DFT results

TiTaAlC (space group P-3m1), neutral Ta vacancy, 32-atom cell, from the pure elements / DFT-LDA (remark: doubtful: it includes the strain energy of another functional's geometry) / defect formation energy 4.3 eV
orthorhombic Se2 Si1 (space group Ibam), neutral fluorine at an interstitial site (F(i)), supercell of 36 atoms, under selenium-rich conditions / SevenNet-l3i5+D3(BJ) (machine-learned potential) / defect formation energy -2.3 eV
rhombohedral ordered Ga0.5Al1.5O3 (space group R3), neutral vacancy on the aluminum sublattice (V(Al)) (site 2 of 3), 40-atom supercell, elemental reference states / MACE-MPA-0 (machine-learned potential) / defect formation energy 11.9 eV
trigonal Cd1 S4 Se2 Zn5 (space group P3m1), neutral selenium antisite on the zinc site (Se(Zn)) (site 5 of 5), 36-atom supercell, elemental reference states / PET-OMat-S (machine-learned potential) / defect formation energy 3.4 eV
monoclinic Ag1 F5 Li4 (space group C2/m), neutral vacancy on the lithium sublattice (V(Li)) (5-fold site), 30-atom supercell, elemental reference states / GGA-PBE (remark: doubtful: it includes the strain energy of another functional's geometry) / defect formation energy 4.7 eV
orthorhombic ordered Ge0.375Si0.625 (space group Pmm2), neutral silicon antisite on the germanium site (Si(Ge)) (site 2 of 3), supercell of 32 atoms, under germanium-rich conditions / MACE-MPA-0 (machine-learned potential) / defect formation energy 0.0 eV
tetragonal Ag1 As2 Ni1 Sr1 (space group I-4m2), neutral vacancy on the arsenic sublattice (V(As)), (001) biaxial strain ε = +2%, 25-atom cell, relative to the pure elements / GGA-PBE (remark: doubtful: it includes the strain energy of another functional's geometry) / defect formation energy -0.3 eV
tetragonal ordered K0.5Na0.5LiSe (space group P4mm), neutral sodium antisite on the potassium site (Na(K)), 24-atom supercell, elemental reference states / PET-OMat-S (machine-learned potential) / defect formation energy 0.1 eV